DFT results

Calculations on pyrite-type RuO$_{2}$ with BLYP yield a m$_{spin}$(Ru) of 0.00 μB.